Task: estimate the transition-state theory on optB88-vdW//r2SCAN+rVV10 (no better than guessing on published processes) result for the initial uptake of RuO4 after the inhibitor pivalic acid (100 Pa; a layer with a one-molecule gap in each cell wherever it stays) on bare TiN(100) substrate compared with an amorphous Si3N4 substrate exposing 4.3 NH2 and 4.3 NH sites per nm² (precursor at 10 Pa) (remark: r2SCAN+rVV10 missed its lab check on sticking probabilities; first steps on ideal surfaces, not a film's selectivity; one patch of a glass that a learned potential made; the slab has a lower form; this approach missed its lab check on selectivity; uptake on Si3N4 is rough; uptake on TiN(100) is rough).
Answer: log₁₀ of the uptake selectivity ratio, TiN(100) over Si3N4, at 150 °C 9.0, log₁₀ of the uptake selectivity ratio, TiN(100) over Si3N4, at 250 °C 8.0 and log₁₀ of the uptake selectivity ratio, TiN(100) over Si3N4, at 350 °C 7.6